[r2SCAN] PtAg3 (space group I4/mmm): elastic constant C13 = 124.0 GPa, elastic constant C33 = 161.2 GPa, elastic constant C44 = 60.24 GPa, Poisson's ratio (Hill average) = 0.370, longitudinal speed of sound in a polycrystal = 3.804 km/s, transverse speed of sound in a polycrystal = 1.727 km/s
[r2SCAN] SrNiSO6 (space group P312): elastic constant C13 = 68.07 GPa, elastic constant C33 = 177.9 GPa, elastic constant C44 = 52.17 GPa, Poisson's ratio (Hill average) = 0.283, longitudinal speed of sound in a polycrystal = 7.073 km/s, transverse speed of sound in a polycrystal = 3.890 km/s
[r2SCAN] MnNiSn (space group P6_3/mmc): elastic constant C13 = 55.10 GPa, elastic constant C33 = 145.6 GPa, elastic constant C44 = 41.97 GPa, largest spin moment on one atom = 3.927 μB, orbital moment of the most magnetic element = 0.009 μB, Poisson's ratio (Hill average) = 0.349
[PBEsol] InTaNi2 (space group P4/mmm), on the lattice of AlTaNi2: elastic constant C13 = 283.5 GPa, elastic constant C33 = 351.9 GPa, elastic constant C44 = 153.8 GPa, Poisson's ratio (Hill average) = 0.386
[PBEsol] Ni2CuSn (space group P4/mmm): elastic constant C13 = 147.0 GPa, elastic constant C33 = 226.5 GPa, elastic constant C44 = 88.50 GPa, Poisson's ratio (Hill average) = 0.328, longitudinal speed of sound in a polycrystal = 5.175 km/s, transverse speed of sound in a polycrystal = 2.617 km/s
[PBEsol] Li3AgSc4Se8 (space group P-3m1): elastic constant C13 = 27.44 GPa, elastic constant C33 = 95.73 GPa, elastic constant C44 = 26.38 GPa, Poisson's ratio (Hill average) = 0.258, longitudinal speed of sound in a polycrystal = 4.531 km/s, transverse speed of sound in a polycrystal = 2.587 km/s
[vdW-DF2] RuPtAl2 (space group P4/mmm): elastic constant C13 = 127.4 GPa, elastic constant C33 = 241.5 GPa, elastic constant C44 = 81.99 GPa, Poisson's ratio (Hill average) = 0.296, longitudinal speed of sound in a polycrystal = 5.291 km/s, transverse speed of sound in a polycrystal = 2.846 km/s
[r2SCAN] Ga2O6BrCl (space group R3m): elastic constant C13 = 10.81 GPa, elastic constant C33 = 16.53 GPa, elastic constant C44 = 11.85 GPa, Poisson's ratio (Hill average) = 0.247, longitudinal speed of sound in a polycrystal = 3.105 km/s, transverse speed of sound in a polycrystal = 1.799 km/s
[PBEsol] Mo3Co2Cu3 (space group R32), on the lattice of Mo3Rh2Cu3: elastic constant C13 = 103.4 GPa, elastic constant C33 = 295.8 GPa, elastic constant C44 = 42.54 GPa, largest spin moment on one atom = 0.302 μB, Poisson's ratio (Hill average) = 0.341, longitudinal speed of sound in a polycrystal = 4.980 km/s
[PBEsol] CuAl3P2Se2 (space group P-4m2): elastic constant C13 = 63.00 GPa, elastic constant C33 = 109.8 GPa, elastic constant C44 = 45.36 GPa, Poisson's ratio (Hill average) = 0.305, longitudinal speed of sound in a polycrystal = 5.907 km/s, transverse speed of sound in a polycrystal = 3.131 km/s
[r2SCAN] Fe5Pt4Ni (space group P4/mmm): elastic constant C13 = 162.0 GPa, elastic constant C33 = 309.9 GPa, elastic constant C44 = 100.7 GPa, largest spin moment on one atom = 3.264 μB, Poisson's ratio (Hill average) = 0.322, longitudinal speed of sound in a polycrystal = 4.888 km/s
[vdW-DF2] ZrCdAl2 (space group P4/mmm): elastic constant C13 = 44.64 GPa, elastic constant C33 = 149.9 GPa, elastic constant C44 = 46.46 GPa, Poisson's ratio (Hill average) = 0.241, longitudinal speed of sound in a polycrystal = 5.210 km/s, transverse speed of sound in a polycrystal = 3.042 km/s
[PBEsol] ZrCd2Sb (space group I-4m2): elastic constant C13 = 59.37 GPa, elastic constant C33 = 154.6 GPa, elastic constant C44 = 40.94 GPa, Poisson's ratio (Hill average) = 0.296, longitudinal speed of sound in a polycrystal = 4.179 km/s, transverse speed of sound in a polycrystal = 2.248 km/s
[PBEsol+D3(BJ)] Ca2PbI6 (space group P-31m): elastic constant C13 = 14.84 GPa, elastic constant C33 = 32.52 GPa, elastic constant C44 = 12.21 GPa, Poisson's ratio (Hill average) = 0.288
[PBEsol] MgCdZn4S6 (space group P3m1): elastic constant C13 = 46.13 GPa, elastic constant C33 = 131.3 GPa, elastic constant C44 = 21.02 GPa, Poisson's ratio (Hill average) = 0.335, longitudinal speed of sound in a polycrystal = 5.152 km/s, transverse speed of sound in a polycrystal = 2.564 km/s
[PBEsol] Ta4RhFe3 (space group P4/mmm): elastic constant C13 = 215.3 GPa, elastic constant C33 = 303.9 GPa, elastic constant C44 = 64.85 GPa, largest spin moment on one atom = 1.340 μB, Poisson's ratio (Hill average) = 0.392, longitudinal speed of sound in a polycrystal = 4.685 km/s
[r2SCAN] RbZnInCl6 (space group P312): elastic constant C13 = 13.45 GPa, elastic constant C33 = 19.92 GPa, elastic constant C44 = 7.98 GPa, Poisson's ratio (Hill average) = 0.320, longitudinal speed of sound in a polycrystal = 3.240 km/s, transverse speed of sound in a polycrystal = 1.669 km/s
[PBEsol] Ti2InAl (space group P4/mmm): elastic constant C13 = 75.56 GPa, elastic constant C33 = 183.0 GPa, elastic constant C44 = 93.41 GPa, Poisson's ratio (Hill average) = 0.257, longitudinal speed of sound in a polycrystal = 5.923 km/s, transverse speed of sound in a polycrystal = 3.386 km/s
[LDA] SrAl2S4 (space group I422): elastic constant C13 = 24.03 GPa, elastic constant C33 = 137.6 GPa, elastic constant C44 = 29.27 GPa, Poisson's ratio (Hill average) = 0.244, longitudinal speed of sound in a polycrystal = 5.432 km/s, transverse speed of sound in a polycrystal = 3.163 km/s
[WC] CdZn3S3Se (space group P3m1): elastic constant C13 = 45.09 GPa, elastic constant C33 = 121.7 GPa, elastic constant C44 = 16.82 GPa, Poisson's ratio (Hill average) = 0.349, longitudinal speed of sound in a polycrystal = 4.599 km/s, transverse speed of sound in a polycrystal = 2.216 km/s
[PBEsol] Mg2PbH6 (space group P-31m): elastic constant C13 = 29.44 GPa, elastic constant C33 = 49.32 GPa, elastic constant C44 = 29.64 GPa, Poisson's ratio (Hill average) = 0.294, longitudinal speed of sound in a polycrystal = 4.178 km/s, transverse speed of sound in a polycrystal = 2.257 km/s
[rev-vdW-DF2] PS2 (space group P-3m1): elastic constant C13 = 8.08 GPa, elastic constant C33 = 44.63 GPa, elastic constant C44 = 8.47 GPa, Poisson's ratio (Hill average) = 0.284
[PBEsol] Cr2FePt9 (space group P4/mmm): elastic constant C13 = 206.4 GPa, elastic constant C33 = 367.8 GPa, elastic constant C44 = 130.8 GPa, largest spin moment on one atom = 3.341 μB, Poisson's ratio (Hill average) = 0.317, longitudinal speed of sound in a polycrystal = 4.696 km/s
[PBEsol] VGe2 (space group I4/mmm): elastic constant C13 = 78.37 GPa, elastic constant C33 = 293.2 GPa, elastic constant C44 = 152.1 GPa, Poisson's ratio (Hill average) = 0.192, longitudinal speed of sound in a polycrystal = 6.274 km/s, transverse speed of sound in a polycrystal = 3.872 km/s